DFT (r2SCAN) gives polar orthorhombic ZrO₂ with Si substituting for 6.25% of the cations (coherent with the (001) plane of the polar phase at +2% biaxial strain, in its own most stable orientation, one SQS supercell (Zr₃₀Si₂O₆₄)) (remark: not checked against measurements; the best-oriented polar phase is strongly distorted) an E − E(monoclinic film) of 56.1 meV per formula unit.